## free-standing ZrO2 slab (parent phase: monoclinic P21/c, orientation: (100), cation layers: 6), 28 Å² surface cell, each side modified by 1 × (−3 O, +2 N)
LDA on r2SCAN+rVV10 geometries results
remark: not checked against measurements
γ_surf (mean of both faces, relative to the crystal and free NH3 and H2O at 0 K): 4.6 J m-2
total energy referenced to the monoclinic (P21/c) bulk crystal and isolated NH3 and H2O at T = 0 K: 1318.9 meV per cation
oxygen-to-nitrogen exchange reaction energy of the bare film with NH3, evolving H2O, per 3 O replaced by 2 N (negative when favoured): 4.771 eV
magnitude of the vacuum potential step across the slab: 0.00 eV

## gas-phase dissociative ionization e⁻ + ZrMeCl → ZrMe + Cl⁺ + 2 e⁻
CCSD(T)//ωB97X-D3(BJ) results
remark: not checked against measurements; a ground state's spin is unsure; spin-contaminated
0 K thermochemical limit for the reaction: 17.98 eV

## polar orthorhombic (Pca21) HfO2 with Y on 12.5% of the cation sites and compensating vacancies on 3.12% of the O sites, with the dopants clustered on neighbouring sites, stress-free, Hf28Y4O62 cell, single domain, axis 1 the long one and 3 along the polarization as counted from fluorite
r2SCAN meta-GGA results
remark: not checked against measurements
d31: 3.8 pm/V
d32: -5.5 pm/V
d15: 3.4 pm/V
d24: 11.2 pm/V

## CHCCCH2CHCO* dissociation to CHCCCH2CHC* + O* at the (211) surface of rhodium
rev-vdW-DF2 results
remark: this method missed its lab check
activation energy from the adsorbed reactant: 0.90 eV

## bare RuAl (110) substrate, surface Ru atom (bonded to H, 6 Al and 4 Ru, and to C of the adsorbate; 0.1 Å above the adsorbate-free surface's top heavy atom; one of 2 alike) beside intact adsorbed MgCp2, surface concentration Γ = 1.00 nm⁻²
RPBE ΔSCF on r2SCAN+rVV10 geometries results
remark: its lab check passed, but had no case like this; partly dissociated, with a bond stretched by over 18%; at best metastable, as a reacted form is lower
ΔBE(Ru 3d5/2) vs. the substrate peak: 0.02 eV

## cubic STO, Mg(Ti) center
DD-RSH-CAM results
(0/2-) thermodynamic transition level above the valence band edge: 1.08 eV
(0/2-) thermodynamic transition level below the conduction band edge: 3.19 eV

## (10-10)-oriented AlN whose outermost Al atoms each carry one OH and whose outermost N atoms each carry one H, surface O atom (bonded to Al, and to Si of the adsorbate; level with the adsorbate-free surface's top heavy atom) beside the adsorbed product of the step O-H* + SiMe3(NMe2) → O-SiMe3* + HNMe2, surface concentration Γ = 1.08 nm⁻²
r2SCAN ΔSCF on r2SCAN+rVV10 geometries results
remark: its lab check passed, but had no case like this; the surface is metastable, as it has a lower form; the product may have lower forms
binding energy Eb of the oxygen 1s level with respect to the vacuum level of the surface without adsorbates (calibrated to one measured line): 535.68 eV

## an O vacancy near the interface of HfO2 on Si(001), 0.3 Å into the amorphous HfO2 from interface 1, the upper (001) face of Si against HfO2, at a site bonded to 1 Hf + 2 Si, Fermi level at the VBM of Si, against O2 molecules
r2SCAN meta-GGA results
remark: one site in one model; the defect moves or rebonds away from this site; a nearby site is lower; not checked against measurements
E_f (q = 0): 5.24 eV

## bare Ru(0001), RuO4 adsorbed on a full inhibitor layer of HCOOH (bound by HCOOH → CHO2* + ½ H2; 7.6 per nm²), less one molecule per cell,, 1.57 nm² cell, gas at 10 Pa
transition-state theory on rev-vdW-DF2//r2SCAN+rVV10 results
remark: not checked against measurements; the inhibitors move aside, over an unknown barrier; with estimated vibrations
log10 θeq of the intact molecule at 250 °C, neglecting reactions: 0.0

## pyrrole adsorbed on α-quartz SiO2(0001) with 9.7 geminal silanols per nm², intact molecule, surface coverage 0.70 nm^-2
ωB97M-V//r2SCAN+rVV10 results
remark: the same calculation in r2SCAN+rVV10 missed its lab check
energy of adsorption, negative when adsorption is favorable: -0.48 eV

## two-atom system of uncharged I and Ta in free space, lowest-energy electronic solution found, vs. two non-interacting atoms
scalar-relativistic MP2 results
remark: not checked against measurements; lacks spin-orbit coupling, which matters here
interatomic potential at 1.1 Å: 196.2 eV
interatomic potential at 1.2 Å: 129.6 eV
interatomic potential at 1.3 Å: 86.88 eV
interatomic potential at 1.4 Å: 58.71 eV
interatomic potential at 1.5 Å: 38.47 eV
interatomic potential at 1.6 Å: 24.50 eV

## two-atom system of uncharged Ne and Ir in free space, lowest-energy electronic solution found, vs. two non-interacting atoms
scalar-relativistic ωB97M-V results
remark: not checked against measurements; lacks spin-orbit coupling, which matters here
interatomic potential at 0.9 Å: 133.3 eV
interatomic potential at 1 Å: 84.02 eV
interatomic potential at 1.1 Å: 52.78 eV
interatomic potential at 1.2 Å: 33.02 eV
interatomic potential at 1.3 Å: 20.69 eV
interatomic potential at 1.4 Å: 13.12 eV

## the reaction MoOI3* → MoOI2* + I* on Si-terminated Mo3Si(110)
r2SCAN+rVV10//rev-vdW-DF2 results
remark: this method puts whole depositions too far uphill
ΔrE for separately adsorbed species: -0.24 eV

## bcc Mo(110)/Mo(110) interface with 10.7 × 10¹⁴ O atoms/cm² between the two sides, lower layer first, close-packed rows parallel
RPBE results
remark: the same calculation in r2SCAN missed its lab check; an idealized interface
work of separation along the weakest cleavage plane: 1.11 J m-2

## gas-phase dissociative ionization e⁻ + InH(OMe)2 → In(OMe)2⁺ + H + 2 e⁻
PBE0-D3(BJ)//ωB97X-D3(BJ) results
remark: not checked against measurements
0 K thermochemical limit for the reaction: 10.15 eV

## NH2NH* → NH2* + NH* on Ir(111)
harmonic transition-state theory on r2SCAN+rVV10//rev-vdW-DF2 results
remark: the same calculation in rev-vdW-DF2 missed its lab check on barriers
200 °C forward rate constant, log10(k/s⁻¹): 6.4
300 °C forward rate constant, log10(k/s⁻¹): 7.7
400 °C forward rate constant, log10(k/s⁻¹): 8.6
log10 kb (s⁻¹ per site, unit coverages) at 300 °C: -2.8